| Crystal | Symmetry | System | Method | Remark | Result |
|---|---|---|---|---|---|
| Au on Pt's site beside a vacancy of Se in free-standing monolayer 1T-PtSe2 | - | - | rev-vdW-DF2 | an unsure charge correction; such values missed their lab check | (2+/+) defect level above the top of the valence band -0.87 eV; (2+/+) defect level below the bottom of the conduction band 2.17 eV; absolute (+2/+1) transition level (vacuum level = 0) -6.73 eV |
| Mo(110) (clean surface) | - | reaction Hf(MeCp)2Me(OMe) → Hf(MeCp)2Me* + OMe* (Hf(MeCp)2Me(OMe) = methoxo(methyl)bis(methylcyclopentadienyl)hafnium), supercell area of 1.12 nm² | RPBE//r²SCAN+rVV10 | not checked against measurements; other bonds change too | reaction energy from the separated reactants to the adsorbed products, with the surface annealed 0.44 eV |
| Re2Al | I4/mmm | interstitial Al, Al-Re dumbbell on Re's site, lowest such form found | PBEsol + dilute-defect thermodynamics with r²SCAN vibrations | not checked against measurements | log10 of the equilibrium defect concentration per lattice site at 400 °C in the stoichiometric crystal -53.9; lg c$_{d}$ at thermal equilibrium, 400 °C, +0.2 at.% Al off stoichiometry, c$_{d}$ per lattice site -48.9; lg c$_{d}$ at thermal equilibrium, 400 °C, +0.2 at.% Re off stoichiometry, c$_{d}$ per lattice site -58.8 |
| CH3Cl adsorbed on Si-terminated C49-TiSi2(021) (axes a < c < b) | - | - | detailed balance with unit sticking on r²SCAN+rVV10//rev-vdW-DF2 | the same calculation in rev-vdW-DF2 missed its lab check on binding energies | log10(k$_{des}$/s⁻¹) at 200 °C 11.7; log10(k$_{des}$/s⁻¹) at 300 °C 12.0; log10(k$_{des}$/s⁻¹) at 400 °C 12.2 |
| a-Si$_{3}$N$_{4}$ with 4.3 NH$_{2}$/nm² and 4.3 NH/nm² | - | reaction CH3O3S* + H* → MeSO3H at a full inhibitor layer of methanesulfonic acid (bound by MeSO3H + NH2* → CH3SO3* + NH3; 3.4 per nm²), supercell area of 1.16 nm² | HSE06-D3(BJ)//r²SCAN+rVV10 | r2SCAN+rVV10 missed its lab check on layers' densities and losses; its edge-sharing tetrahedra may be unusually reactive; one patch of a glass that a learned potential made; the slab has a lower form | ΔE$_{r}$ (products adsorbed on the surface) 3.22 eV; E$_{rxn}$, separated final state 4.44 eV; energy required to desorb the gaseous product 1.22 eV |
| B-substituted wurtzite GaN (16.7% cation-site substitution) | - | 0 GPa, Ga$_{40}$B$_{8}$N$_{48}$ quasirandom supercell, single configuration | r²SCAN+rVV10 | not checked against measurements | unit-cell edge length a 3.070 Å; c lattice parameter 5.040 Å |
| zinc-blende SiGe | F$\bar{4}$3m | V$_{Ge}$, an ordered alloy, charge -1, spin 1/2, about Cs symmetry, nucleus: Ge with 4 Si at 2.40 to 2.42 Å, 6.26 Å from the atom with the most spin | HSE06 | a lower, rearranged state exists; the state is in doubt; the ground state is unsure; the isotropic part lacks core polarization | isotropic component of the germanium-73 hyperfine tensor -3.28 MHz; anisotropic ⁷³Ge hyperfine coupling constant b (A∥ = a + 2b) -0.90 MHz |
| AlH$_{3}$Cl/W(110) | - | - | r²SCAN+rVV10//rev-vdW-DF2 | the same calculation in rev-vdW-DF2 missed its lab check | reaction energy of formation from solid aluminum, gaseous HCl and gaseous H$_{2}$ -4.56 eV |